First-principles data

Formula, Case, Functional, Remark, Result
an isolated pair of neutral S and Y atoms, "lowest electronic state found, relative to the separate atoms", scalar-relativistic PBE0, not checked against measurements, interaction energy ΔE_int at 0.2 Å 11385.0 eV; interaction energy ΔE_int at 0.25 Å 6970.6 eV; interaction energy ΔE_int at 0.3 Å 4548.8 eV; interaction energy ΔE_int at 0.35 Å 3145.1 eV; interaction energy ΔE_int at 0.4 Å 2271.9 eV; interaction energy ΔE_int at 0.45 Å 1651.5 eV
As + Ba system (two neutral atoms in free space), "pair energy minus the sum of the isolated-atom energies, lowest state found", scalar-relativistic LDA, not checked against measurements, interaction energy ΔE_int at 0.7 Å 877.9 eV; interaction energy ΔE_int at 0.8 Å 529.7 eV; interaction energy ΔE_int at 0.9 Å 329.9 eV; interaction energy ΔE_int at 1 Å 214.4 eV; interaction energy ΔE_int at 1.1 Å 143.6 eV; interaction energy ΔE_int at 1.2 Å 97.29 eV
Ru + Cs system (two neutral atoms in free space), "pair energy minus the sum of the isolated-atom energies, lowest state found", scalar-relativistic r²SCAN, not checked against measurements, interaction energy ΔE_int at 1.4 Å 46.19 eV; interaction energy ΔE_int at 1.5 Å 29.35 eV; interaction energy ΔE_int at 1.6 Å 18.08 eV; interaction energy ΔE_int at 1.8 Å 5.986 eV; interaction energy ΔE_int at 2 Å 1.170 eV; interaction energy ΔE_int at 2.2 Å -0.374 eV
H + Cd system (two neutral atoms in free space), "pair energy minus the sum of the isolated-atom energies, lowest state found", scalar-relativistic ωB97M-V, not checked against measurements, interaction energy ΔE_int at 0.6 Å 61.63 eV; interaction energy ΔE_int at 0.7 Å 36.15 eV; interaction energy ΔE_int at 0.8 Å 21.91 eV; interaction energy ΔE_int at 0.9 Å 13.37 eV; interaction energy ΔE_int at 1 Å 8.004 eV; interaction energy ΔE_int at 1.1 Å 4.549 eV